Simulation summary

Cd2ZnS2Te in I-4m2 | AK13 (remark: doubtful) | hole effective mass m_h* harmonically averaged over directions: 0.707 m0
Ca2MgAl2Se6 in P1 | optPBE-vdW (remark: doubtful) | hole effective mass m_h* harmonically averaged over directions: 1.731 m0
Cs2CaMgP2 in P-4m2 | DFT (PBEsol) | hole effective mass m_h* harmonically averaged over directions: 1.580 m0 | G_Hill: 15.68 GPa | modulus of elasticity (Hill average): 38.84 GPa | elastic constant C11: 54.78 GPa | elastic constant C12: 14.15 GPa
CsLiCdO2 in P3m1 | DFT (PBEsol) | hole effective mass m_h* harmonically averaged over directions: 1.006 m0 | G_Hill: 25.42 GPa | modulus of elasticity (Hill average): 66.67 GPa | elastic constant C11: 83.97 GPa | elastic constant C12: 32.51 GPa
ordered In0.6Al0.4P0.8Sb0.2 in R3m | DFT (PBEsol) | hole effective mass m_h* harmonically averaged over directions: 0.213 m0 | G_Hill: 33.48 GPa | modulus of elasticity (Hill average): 86.01 GPa | elastic constant C11: 117.2 GPa | elastic constant C12: 43.77 GPa
Rb2AgIrCl6 in P-3m1 | TASK | hole effective mass m_h* harmonically averaged over directions: 2.324 m0
CsAu3Te2 in P-3m1 | DFT (PBEsol) | hole effective mass m_h* harmonically averaged over directions: 0.623 m0 | G_Hill: 5.44 GPa | modulus of elasticity (Hill average): 14.20 GPa | elastic constant C11: 21.35 GPa | elastic constant C12: 9.85 GPa
AuAlS2 in P3m1 | DFT-LDA | hole effective mass m_h* harmonically averaged over directions: 0.498 m0
RbAgCaH4 in I4mm | OFR2 (remark: doubtful) | hole effective mass m_h* harmonically averaged over directions: 1.038 m0
LiAgTeBr6 in R3 | DFT-LDA (remark: doubtful) | hole effective mass m_h* harmonically averaged over directions: 1.521 m0
GeCdZn5Se7 in R3m | DFT (PBEsol) | hole effective mass m_h* harmonically averaged over directions: 0.402 m0
Ba2SrCaTe4 in I4/mmm | WC | hole effective mass m_h* harmonically averaged over directions: 0.351 m0